DFT results

- Mg11Cd4SnTe16 (space group I-42m): DFT-r2SCAN electronic permittivity by r2SCAN 5.86
- PtSnSb (space group P2/m): DFT-r2SCAN shear modulus 36 GPa, Young's modulus 97 GPa
- KBaBiO4 (space group I4mm): r2SCAN+rVV10 formation energy -1.90 eV per atom
- Y3Ni19B10 (space group C2/m), interstitial O: DFT-r2SCAN binding energy of one added O atom 1.80 eV, volume that one added O atom takes up 6.7 Å³, change of the cell's net moment with one O atom added 0.00 μB
- Ta4W3 (space group I4/mmm): DFT-r2SCAN formation energy -0.07 eV per atom
- MoO6Y2 (space group P212121): r2SCAN+U density 5.30 g/cm³, energy above competing phases 34 meV/atom
- AgAl2Zn2 (space group R-3m), V_Zn[0], Zn-rich growth conditions: DFT-r2SCAN formation energy 0.48 eV
- BIrNa (space group Fmmm): DFT-r2SCAN calculated band gap 0.00 eV
- Ba2CaO6Se (space group Fm-3m): DFT-r2SCAN density 5.89 g/cm³, energy above competing phases -58 meV/atom, cohesive energy 4.95 eV/atom
- Ni3Se8 (space group R-3): DFT-PBEsol shear modulus 41 GPa, Young's modulus 104 GPa
- Ba3N2OZn (space group P4/mmm): DFT-HSE06 calculated band gap 1.25 eV
- Zn5Te4Se (space group I-4), neutral Se vacancy, Se-rich: r2SCAN+rVV10 formation energy 3.92 eV